Computed values

| crystal | system | theory | remark | result |
|---|---|---|---|---|
| non-crystalline In–Ga–Zn oxide with [In]:[Ga]:[Zn] = 4:2:3 | Zn atom (bonded to 4 O; 3.23 Å from the defect) at an O vacancy holding one H (charge +1; as H on metal; the missing O was bonded to 2 In and 2 Ga; nearest metals Ga at 1.8 Å, Ga at 2.1 Å, In at 2.5 Å, In at 2.5 Å and Zn at 3.2 Å) | DFT-r2SCAN | such values missed their lab check; a learned potential made the glass; the sign means little, as η is near 1 | ⁶⁷Zn quadrupole coupling constant (C_Q) -31.9 MHz; EFG asymmetry parameter η 0.94 |
| neutral Mg atom interacting with a neutral Hf atom in vacuum | lowest electronic state found, spin-unrestricted | scalar-relativistic r2SCAN | - | ⟨S²⟩ at 0.25 Å 2.07; ⟨S²⟩ at 0.3 Å 2.00; ⟨S²⟩ at 0.35 Å 2.00; ⟨S²⟩ at 0.4 Å 2.00; ⟨S²⟩ at 0.45 Å 2.00; ⟨S²⟩ at 0.5 Å 2.01 |
| hydroxylated monoclinic ZrO2(-111), with 2.3 terminal OH, 2.3 bridging OH and 2.3 H2O per nm² | reaction O-H* + SiMe3(NMe2) → O-SiMe3* + HNMe2 (first ligand exchange), 1.33 nm² cell | HSE06-D3(BJ)//r2SCAN+rVV10 | r2SCAN+rVV10 missed its lab check on barriers | forward barrier from the adsorbed state 0.63 eV; relative energy of the TS (separated reactants = 0) -0.30 eV; back-reaction barrier from the surface-bound products 1.14 eV; overall Ea (max. rise from any state to a later state, incl. desorption) 0.63 eV |
| gas-phase reaction SiCl2F2 → SiClF2 + Cl | - | optB88-vdW//PBE0-D3(BJ) | - | ΔrH(298 K) 454.1 kJ/mol |
| amorphous Si3N4 with surface densities of 4.3 NH2 and 4.3 NH per nm² | FC6H4NH2 adsorbed, 1.16 nm² cell | HSE06-D3(BJ)//r2SCAN+rVV10 | not checked against measurements; one patch of a glass that a learned potential made; the reference surface relaxed to a lower form; the slab has a lower form | adsorption energy of the intact molecule, negative when bound -0.99 eV |
| O_i in amorphous InGaZnO4 generated with a cooling rate of 270 K/ps | at a site where it rests at charge 0 as a peroxide ion, with O bonded to In at 2.17 Å, In at 2.23 Å, In at 2.24 Å, and O bonded to Ga at 1.90 Å, In at 2.25 Å | HISS | a learned potential made the glass; not checked against measurements, and a related check on crystals missed; a single hole may be bound too weakly; one site in one model; a lower form of another sort isn't counted | (0/-) level's depth below the conduction band minimum 1.06 eV; (-/2-) level's depth below the conduction band minimum 1.86 eV; (0/-) level relative to the valence band maximum 2.26 eV; (-/2-) level relative to the valence band maximum 1.47 eV |
| an adlayer of Me-amd on Rh(111) | 1.57 nm² cell, Me-amd: N,N'-dimethylacetamidinate | RPBE//rev-vdW-DF2 | not checked against measurements | integral formation energy per adsorbate at 0.6 nm⁻² coverage, vs. CH4(g), NH3(g) and H2(g) 5.08 eV; integral formation energy per adsorbate at 1.3 nm⁻² coverage, vs. CH4(g), NH3(g) and H2(g) 5.19 eV; integral formation energy per adsorbate at 1.9 nm⁻² coverage, vs. CH4(g), NH3(g) and H2(g) 5.26 eV; integral formation energy per adsorbate at 2.5 nm⁻² coverage, vs. CH4(g), NH3(g) and H2(g) 5.33 eV; integral formation energy per adsorbate at 3.2 nm⁻² coverage, vs. CH4(g), NH3(g) and H2(g) 5.69 eV; integral formation energy per adsorbate at 3.8 nm⁻² coverage, vs. CH4(g), NH3(g) and H2(g) 6.21 eV |
| the reaction H2* + Cl* → HCl* + H* on Al-terminated RuAl(100) | - | RPBE//rev-vdW-DF2 | not checked against measurements | surface reaction energy ΔE, each adsorbate in its own cell 1.49 eV |
| clean TiN(100) with adsorbed AlCl3 | coverage 0.86 per nm², intact | r2SCAN+rVV10 | - | shortest Cl-Ti bond length between adsorbate and surface 2.64 angstrom; shortest Al-N bond length between adsorbate and surface 1.86 angstrom; largest change in d(Al–Cl) from the free to the adsorbed molecule 0.106 angstrom |
| the gas-phase dissociative electron attachment e⁻ + CF3NF2 → CF3⁻ + NF2 | parent molecule: pentafluoromethylamine | CCSD(T)//ωB97X-D3(BJ) | not checked against measurements | thermodynamic threshold (T = 0 K) 0.97 eV |
| gas-phase reaction Bi(NCO)3 → Bi(NCO)2 + NCO | - | PBE0-D3(BJ) | not checked against measurements | BDE_298 292.1 kJ/mol; reaction entropy ΔSr (298 K, 1 bar) 173 J/(mol K) |
| a 3-atom Ru cluster on a free monolayer of MoS2, with one top S in 16 missing | lowest form found, unreacted with the surface | DFT-PBEsol | the same calculation in r2SCAN+rVV10 missed its lab check; each separated part has a vacancy of its own | −E_form per atom of the adsorbed cluster, relative to isolated adatoms (positive = stable) -0.01 eV; energy required to detach a single atom from the cluster onto the bare surface as an isolated adatom 0.10 eV |
| reaction Mo(CH2CHCH2)Cp(CO)2* → MoCp(CO)2* + CH2CHCH2* on Mo(110) precovered with 1.1 (Cp) per nm² | 1.75 nm² cell | harmonic transition-state theory on RPBE//rev-vdW-DF2 | the saddle has no imaginary mode on a rigid slab; may be too fast, as any rise to the separated fragments isn't counted | base-10 logarithm of the reaction probability per incident gas molecule at 300 °C, if not blocked by the layer 0.0 |
| monoclinic (P21/c) Hf0.5Zr0.5O2 with Sc on 12.5% of the cation sites and compensating vacancies on 3.12% of the O sites | clamped to the polar phase's (001) plane at +2% biaxial strain, in its own lowest orientation, one quasi-random Hf14Zr14Sc4O62 cell | HSE06 on r2SCAN+rVV10 geometries | not checked against measurements | computed bandgap energy (counting any defect levels) 4.97 eV |
| aqueous half-reaction [Cu(C3H2O4)(H2O)3] + e⁻ ⇌ [Cu(C3H2O4)(H2O)2]⁻ + H2O | ligand, in any protonation state: malonate | ωB97M-V/C-PCM//B3LYP-D4 with no outer waters and a literature proton hydration energy | the same calculation in ωB97M-V/SMD missed its lab check | standard reduction potential vs. SHE 0.05 V |
| SiH3(NMe2) adsorbed on amorphous HfO2 with 6.7 F per nm² | coverage 0.84 per nm², intact | ωB97M-V//r2SCAN+rVV10 | not checked against measurements; one small patch, and a learned potential made the glass; the surface is metastable, as it has a lower form | ΔE_ads (negative means binding) -1.45 eV |